Simulation summary

bare Ru(0001) slab, Cl atom (in Cl3Mo; bonded to Mo, and to 2 Ru of the surface) of the adsorbed product of the step MoCl4* → MoCl3* + Cl* (earlier: MoCl5 dissociates at its bond to Cl), adsorbate coverage of 0.99 per nm²
functional: PBEsol ΔSCF on r²SCAN+rVV10 geometries
remark: not checked against measurements; the product may have lower forms
core-level Cl 2p3/2 binding-energy shift (relative to Cl bonded to H in gaseous HCl, after adding the adsorbate-free surface's work function): -3.40 eV

reconstructed fluorinated β-Ga2O3(010) with terminal and bridging F after adsorption of 2.9 HF/nm², reaction HF(g) → HF(surface, split or whole), 1.37 nm² supercell
functional: RPBE//r²SCAN+rVV10
remark: not checked against measurements; a rebuilt layer, which a real surface needn't reach
mean reaction energy (from zero up to this coverage): -0.56 eV
mean reaction energy (from 1.5 per nm² up to this coverage): -0.76 eV

gas-phase reaction NbCl4(hmds) → NbCl4 + hmds, hmds: bis(trimethylsilyl)amido
functional: a collision-limit estimate on ωB97M-V//PBE0-D3(BJ)
remark: not checked against measurements
log10 of an upper bound on the high-pressure rate constant in s⁻¹ (200 °C): -10.6
log10 of an upper bound on the high-pressure rate constant in s⁻¹ (300 °C): -5.0
log10 of an upper bound on the high-pressure rate constant in s⁻¹ (400 °C): -1.1

In-Ga-Zn oxide (amorphous, 1:3:2 metal atomic ratio), O atom (bonded to 2 Ga and 2 Zn; 2.67 Å from the defect) at an O vacancy holding one H (charge +1; as H on metal; the missing O was bonded to 3 Ga and 1 Zn; nearest metals Ga at 1.8 Å, Ga at 2.2 Å, Ga at 2.3 Å, Zn at 2.3 Å and Ga at 2.9 Å)
functional: LAK on r²SCAN geometries
remark: such values missed their lab check; a learned potential made the glass
quadrupole coupling C_Q of ¹⁷O: 2.69 MHz